First-principles data

[scalar-relativistic LDA] an isolated pair of neutral Ni and Au atoms, lowest electronic state found, head-on collision, by centre-of-mass energy (remark: not checked against measurements): distance of closest approach (at 1 eV) = 1.751 Å, distance of closest approach (at 3 eV) = 1.684 Å, distance of closest approach (at 10 eV) = 1.541 Å, distance of closest approach (at 30 eV) = 1.348 Å, distance of closest approach (at 100 eV) = 1.101 Å, distance of closest approach (at 300 eV) = 0.875 Å
[scalar-relativistic LDA] two-atom system of uncharged Zr and Sn in free space, lowest electronic state found, head-on collision, by centre-of-mass energy (remark: not checked against measurements): distance of closest approach (at 1000 eV) = 0.697 Å, distance of closest approach (at 3000 eV) = 0.4929 Å
[scalar-relativistic r2SCAN] two-atom system of uncharged Cl and Ni in free space, lowest electronic state found, head-on collision, by centre-of-mass energy (remark: not checked against measurements): distance of closest approach (at 1000 eV) = 0.484 Å, distance of closest approach (at 3000 eV) = 0.3245 Å
[scalar-relativistic ωB97M-V] two-atom system of uncharged Se and Hf in free space, lowest electronic state found, head-on collision, by centre-of-mass energy (remark: not checked against measurements): distance of closest approach (at 1000 eV) = 0.670 Å, distance of closest approach (at 3000 eV) = 0.4944 Å
[scalar-relativistic PBE0] two-atom system of uncharged He and Li in free space, lowest electronic state found, head-on collision, by centre-of-mass energy (remark: not checked against measurements): distance of closest approach (at 1000 eV) = 0.0641 Å
[scalar-relativistic ωB97M-V] an isolated pair of neutral C and Ru atoms, lowest electronic state found, head-on collision, by centre-of-mass energy (remark: not checked against measurements): distance of closest approach (at 1 eV) = 1.215 Å, distance of closest approach (at 3 eV) = 1.183 Å, distance of closest approach (at 10 eV) = 1.102 Å, distance of closest approach (at 30 eV) = 0.974 Å, distance of closest approach (at 100 eV) = 0.794 Å, distance of closest approach (at 300 eV) = 0.606 Å
[scalar-relativistic LDA] two-atom system of uncharged Na and Ge in free space, lowest electronic state found, head-on collision, by centre-of-mass energy (remark: not checked against measurements): distance of closest approach (at 1 eV) = 1.873 Å, distance of closest approach (at 3 eV) = 1.710 Å, distance of closest approach (at 10 eV) = 1.424 Å, distance of closest approach (at 30 eV) = 1.137 Å, distance of closest approach (at 100 eV) = 0.876 Å, distance of closest approach (at 300 eV) = 0.662 Å
[scalar-relativistic PBE0] two-atom system of uncharged Te and Lu in free space, lowest electronic state found, head-on collision, by centre-of-mass energy (remark: not checked against measurements): distance of closest approach (at 1 eV) = 2.027 Å, distance of closest approach (at 3 eV) = 1.953 Å, distance of closest approach (at 10 eV) = 1.789 Å, distance of closest approach (at 30 eV) = 1.552 Å, distance of closest approach (at 100 eV) = 1.251 Å, distance of closest approach (at 300 eV) = 0.987 Å